Simulation summary

At the r2SCAN+rVV10 level, C<sub>10</sub>H<sub>8</sub>CoN<sub>6</sub>O<sub>4</sub>S<sub>2</sub> (space group P-1, No. 2) shows a bulk layer spacing d of 5.13 Å and a shortest distance between atoms in adjacent layers of 2.30 Å.

According to r2SCAN, Ca<sub>2</sub>Fe<sub>2</sub>Ge<sub>2</sub>C(2 0 -1) (space group C2/m, No. 12) (outermost layer Ge, subsurface Fe) has a Fe magnetic moment (topmost sites, within atomic spheres) of 1.61 Bohr magnetons.